Q: What does PBEsol give for Be2RuPt (P4/mmm) (+3.6% shear strain between [100] and [001])?
A: The mean density of states in a window of roughly ±0.2 eV centred on EF is 0.594 states/eV per atom, the average band velocity magnitude at EF is 4.942 10⁵ m/s, the E(ε) − E(0) is 4.838 meV atom⁻¹ and the shear stress τ is 3.992 GPa.

Q: What does PBE give for ScGaN2 (R-3m)?
A: The formation energy per atom is -0.92 eV per atom.

Task: estimate the PBE+D3(BJ) result for Ga2AlB3N6 (Amm2) (at 3 GPa).
Answer: lattice constant a 6.148 Å, unit-cell edge length b 2.763 Å, c-axis lattice parameter 15.16 Å, crystal density 3.650 g/cc, average nearest-neighbour interatomic distance 1.562 Å and minimum first-shell coordination distance d_min of Al 1.699 Å

Q: What does rSCAN give for LiGaF4 (P-43m) (remark: doubtful)?
A: The directionally averaged hole effective mass (harmonic mean) is 2.422 m0.

Task: estimate the PET-OMAD-S+D3(BJ) (machine-learned potential) result for O1-nickel dioxide (-1.5% biaxial strain in the (0001) plane).
Answer: atomic volume 9.6 Å3/atom

Task: estimate the rVV10 result for CdCl2-type CoCl2 (R-3m) (+1.6% uniaxial strain along [11-20]) (remark: without LO-TO splitting).
Answer: top zone-centre optical mode 247 cm⁻¹

Task: estimate the rev-vdW-DF2 result for B2NAs (P-6m2).
Answer: atomic volume 13.6 Å3/atom

Task: estimate the HSE06@PBE result for Bi3SbSe3Te3 (Cm).
Answer: calculated Eg 0.84 eV

Task: estimate the LDA result for 2H-tin disulfide (P-3m1).
Answer: calculated minimum vertical band gap 1.421 eV
Experimentally, it has a smallest direct gap of 2.88 eV (CdI2 type, single crystal, forbidden direct transitions, optical absorption).

Task: estimate the r2SCAN result for Ga2AlAs2Sb (P3m1) (remark: doubtful: the gap is so narrow that the bands may be inverted).
Answer: directionally averaged hole effective mass (harmonic mean) 0.113 m0

Q: What does PBE give for CaTiO3 (calcium titanate) (Pm-3m) (on the lattice of SrTiO3)?
A: The frequency of the lowest Γ-point optical mode (negative values denote imaginary frequencies) is -181.2 cm⁻¹ and the ⟨ε∞⟩ is 6.407.
Experiment gives unstrained CaTiO3 (perovskite, Pnma) an electronic permittivity of 6.3.

Q: What does PBE give for ZrHf3Si8 (C222) (remark: doubtful: it includes the strain energy of another functional's geometry)?
A: The formation energy per atom is -0.53 eV per atom.

Task: estimate the SevenNet-0 (machine-learned potential) result for TiCrCo2Sb2 (R3m) (+1.5% uniaxial strain along [11-20], other dimensions held).
Answer: E(ε) − E(0) 1.780 meV atom⁻¹ and longitudinal stress in uniaxial tension (+) or compression (−) 2.281 GPa

Task: estimate the WC result for W3GeSi5 (Imm2) (-1.6% biaxial strain in the (001) plane).
Answer: mean density of states in a window of roughly ±0.2 eV centred on EF 0.119 states/eV per atom

Task: estimate the Stillinger-Weber (force field) result for Hg6SeTe5 (P3m1) (+2.4% shear strain between [1-100] and [0001]).
Answer: E(ε) − E(0) 0.785 meV atom⁻¹ and shear stress τ 0.320 GPa

Task: estimate the HSE06@PBE result for BaGe6N8 (Imm2).
Answer: calculated minimum vertical band gap 4.588 eV